With DFT (r2SCAN), we obtain for Na(O2)4 [R-3m, #166] a density of states at the Fermi level of 0.040 per eV per atom.

Calculations on Y2HfTaN4 [P2/m, #10] with DFT (r2SCAN) yield a density of states at the Fermi level of 0.27 per eV per atom.

Calculations on AuCu3-type NpGa3 with DFT (r2SCAN) yield a density of states at the Fermi level of 0.49 per eV per atom.

Calculations on PdTi2Se6 [C2/m, #12] with r2SCAN+rVV10 yield a density of states at the Fermi level of 0.26 per eV per atom.